{"compound": "Si(100)-(2×1), with one Cl on each dimer atom, then modified (Cl replaced by F: 5.1 per nm²)", "system": "recoil ejection of F from the surface, kick along the outward normal to the F atom, which has 1 F-Si bond to the surface and lies 0.42 Å below the highest atom, 1.18 nm² cell at 0 K, one trajectory after a recoil of 6.879 eV", "method": "r2SCAN molecular dynamics", "greatest force pulling the F back [eV/Å]": 4.17, "rise of the F at the greatest force [Å]": 0.45, "angle of its flight from the normal (as the F comes clear) [degrees]": 18, "kinetic energy of its lateral motion (as the F comes clear) [eV]": 0.07, "kinetic energy of the slab (as the F comes clear) [eV]": 0.33, "largest displacement in the slab (as the F comes clear) [Å]": 0.49}